LiBe5H11 (C2221), species: H2, start: crystal by r2SCAN (remark: the crystal is unstable) -> energy to give off H2 0.21 eV per molecule
NaMgH3 (Pnma) by r2SCAN -> energy to give off H2 0.92 eV per molecule, mass that the first step gives off as H2 4.01 %
Sr2RuH6 (Fm-3m) by r2SCAN -> energy to give off H2 2.10 eV per molecule, mass that the first step gives off as H2 2.14 %
Y4MgH6 (I4/mmm) by r2SCAN -> energy to give off H2 2.37 eV per molecule, mass that the first step gives off as H2 1.57 %
AlH3 (Cmcm) by r2SCAN -> energy to give off H2 0.17 eV per molecule, mass that the first step gives off as H2 10.08 %
YSc2H6 (I4/mmm) by r2SCAN -> energy to give off H2 2.25 eV per molecule, mass that the first step gives off as H2 2.18 %
Ti2V4H13 (Amm2), species: H2, start: crystal by r2SCAN (remark: the crystal is unstable) -> energy to give off H2 -1.40 eV per molecule
Sr2FeH6 (Fm-3m) by r2SCAN -> energy to give off H2 1.26 eV per molecule, mass that the first step gives off as H2 0.85 %